First-principles data

We ran r2SCAN meta-GGA on KScO2 [No. 166] and found that its energy spacing of the two uppermost valence bands is 0.00 eV.
When C26H28Cl2N4O2RuS2 [No. 5] is calculated with r²SCAN+rVV10, the mean net atomic charge of N from Bader analysis is -1.29 e, the mean net atomic charge of H from Bader analysis is 0.08 e, the mean net atomic charge of Ru from Bader analysis is 1.02 e, the mean net atomic charge of C from Bader analysis is 0.10 e, the mean net atomic charge of O from Bader analysis is -1.36 e and the mean net atomic charge of S from Bader analysis is 1.30 e.
We ran r²SCAN+U on KLiPuO3 [No. 11] and found that its energy above the convex hull is 48 meV per atom and its mass density is 5.85 g/cm^3.
We ran r²SCAN+rVV10 on C6H12O4 [No. 13] and found that its calculated lowest direct bandgap is 5.08 eV.